Simulation summary

[r2SCAN+rVV10] α-quartz SiO2(0001) with 9.7 F per nm², etch step (*O)SiF3 + *Si-F → *O-*Si + SiF4(g) (SiF4 leaving, with a neighbour's F; once the site has reacted with 1 HF), 1.44 nm² cell (remark: this method missed its lab check on desorption; a better way to the gas may need less): energy required to desorb the volatile reaction product = 0.43 eV
[HSE06-D3(BJ)//r2SCAN+rVV10 with a ωB97M-V cluster correction] β-Si₃N₄(0001) with a mixed termination of 6.0 OH nm⁻² and 6.0 NH nm⁻², etch step (*N)2(*NH)Si(OH) + HF(g) + NH3(g) → (*N)(*NH)SiF(OH) + *NH + NH3(g) (HF breaking the Si-N back bond (to *N), with NH3 as the proton's relay), 1.50 nm² cell (remark: not checked against measurements; a better way to the gas may need less; the surface is metastable, as it has a lower form): energy required to desorb the volatile reaction product = 0.32 eV